Calculated properties

r2SCAN+rVV10 gives the band of the Si-H stretch of SiH2 bonded to two Si (the higher in wavenumber of 2 such; one mode per cell) at the reacting site before the step Cl* + H* → HCl(g) (with both atoms from the first of two neighbouring top atoms that aren't dimerised (SiH-Cl and SiH-H); each site atom also has an outer H) on H/Si(001)-(2×1) (fully covered apart from the reacting sites) (A_cell = 2.4 nm²) a harmonic wavenumber of 2234 cm-1, an anharmonic wavenumber (Morse estimate) of 2159 cm-1 and a harmonic wavenumber with D in place of H of 1608 cm-1.
r2SCAN+rVV10 predicts that the band of the C-C stretch of CH2 bonded to C and Si (mixed with the C-C stretch of CH3 bonded to C; skeletal bend at Si bonded to C and three O; the higher in wavenumber of 2 such; one mode per cell) at the reacting site after the step O-H* + Si(nPr)(OMe)3 → O-Si(nPr)(OMe)2* + MeOH on alpha-cristobalite SiO2 (101) surface carrying 4.9 × 10¹⁴ single silanols/cm² (A_cell = 1.6 nm²) (remark: such values missed their lab check in r2SCAN+rVV10; the product may have lower forms) has a harmonic wavenumber of 1075 cm-1.